According to LAK, CdPb2SnS4 (P4/mmm) (remark: doubtful: it includes the strain energy of another functional's geometry) has an energy of mixing from Sn3CdS4 and Pb3CdS4 in the Pm-3m structure of 2.069 meV/atom.